RuTaO₄ (No. 109), metal: Li | DFT-r2SCAN | reduction limit against Li 3.13 V | capacity for Li of the first step of reduction 26 mAh/g
LiTiVO4 (P43), metal: Li | r2SCAN+U | reduction limit against Li 1.89 V | capacity for Li of the first step of reduction 55 mAh/g | oxidation limit against Li 2.45 V | capacity for Li of the first step of oxidation 90 mAh/g
thio-LISICON Li₄GeS₄, metal: Li | r2SCAN+rVV10 | reduction limit against Li 1.81 V | capacity for Li of the first step of reduction 469 mAh/g | oxidation limit against Li 2.37 V | capacity for Li of the first step of oxidation 234 mAh/g